{"compound": "Bi2In2PdAg", "space_group": "F222", "method": "PET-MAD-S 1.6 (machine-learned potential)", "shear modulus (Hill average) [GPa]": 11.71, "Young's modulus (Hill average) [GPa]": 33.05, "Poisson's ratio (Hill average)": 0.411, "longitudinal speed of sound in a polycrystal [km/s]": 2.787, "transverse speed of sound in a polycrystal [km/s]": 1.081, "elastic Debye temperature [K]": 126.9}
{"compound": "infinite-layer SrCuO2", "space_group": "P4/mmm", "system": "+1.5% uniaxial strain along [100]", "method": "mBEEF", "density of states within about 0.2 eV of the Fermi level [states/eV per atom]": 0.181, "mean Fermi velocity [10⁵ m/s]": 6.745, "energy relative to the unstrained cell [meV/atom]": 1.411, "uniaxial stress, positive in tension [GPa]": 2.852}